First-principles data

2H-Se2W, cerium-on-tungsten substitution by HSE (remark: less sure for a partly filled d or f shell; not checked against measurements) -> (0/1-) defect level above the top of the valence band 0.20 eV, (0/1-) defect level below the bottom of the conduction band 1.31 eV, (1-/2-) defect level above the top of the valence band 0.74 eV, (1-/2-) defect level below the bottom of the conduction band 0.78 eV
V_Mo in free-standing monolayer 2H-MoTe2 by dielectric-dependent range-separated hybrid r2SCAN (remark: such values missed their lab check) -> (1+/0) defect level above the top of the valence band 0.54 eV, (1+/0) defect level below the bottom of the conduction band 1.37 eV, Fermi-level position of the +1/0 charge-state transition, with the vacuum level as zero -4.86 eV, (0/1-) defect level above the top of the valence band 1.03 eV, (0/1-) defect level below the bottom of the conduction band 0.87 eV, Fermi-level position of the 0/-1 charge-state transition, with the vacuum level as zero -4.37 eV
wurtzite AlN [P63mc], interstitial Mg by r2SCAN with HSE06 band edges (remark: a lower state may be missing; a charge may not be stable; the host's gap may be too narrow) -> (2+/0) defect level above the top of the valence band 5.06 eV, (2+/0) defect level below the bottom of the conduction band 0.54 eV
free-standing 1T-SnS2 monolayer with As at the S site by HSE (remark: the defect holds the carrier little better than the perfect sheet does; the same atoms are lower as another defect; such values missed their lab check) -> (2+/1+) defect level above the top of the valence band 0.08 eV, (2+/1+) defect level below the bottom of the conduction band 2.45 eV, Fermi-level position of the +2/+1 charge-state transition, with the vacuum level as zero -7.37 eV
zinc-blende GeSi, fluorine-on-germanium substitution by G0W0 from r2SCAN + r2SCAN relaxation energies (remark: not converged with the cell's size; not checked against measurements) -> (1+/0) defect level above the top of the valence band 0.33 eV, (0/1-) defect level above the top of the valence band 0.68 eV
nitrogen-on-oxygen substitutional defect in amorphous indium-gallium-zinc oxide (In:Ga:Zn molar ratio of 1:2:1), site: O, original neighbors: Ga 1.84 Å, Ga 1.93 Å, In 2.10 Å, Zn 2.30 Å by r²SCAN (remark: a learned potential made the glass; not checked against measurements, and a related check on crystals missed; one site in one model) -> (1+/1-) defect level above the top of the valence band 0.61 eV
monoclinic Al7GaN8 [#8], antimony-on-aluminum substitution, atomically ordered alloy, substitution at the 4b Wyckoff site, 4 neighbouring N atoms, average site–N distance 1.89 Å by G0W0 from r2SCAN + r2SCAN relaxation energies (remark: a charge may not be stable; the host's gap may be too narrow; not converged with the cell's size; not checked against measurements) -> (0/1-) defect level above the top of the valence band 5.08 eV, (1-/2-) defect level above the top of the valence band 5.12 eV
HfZrO4 [Cmmm], interstitial Ti by HSE (remark: a lower state may be missing; less sure for a partly filled d or f shell; a charge may not be stable; the carriers may be the host's own; the host's gap may be too narrow; this method missed its lab check) -> (1-/2-) defect level above the top of the valence band 5.14 eV, (1-/2-) defect level below the bottom of the conduction band 0.18 eV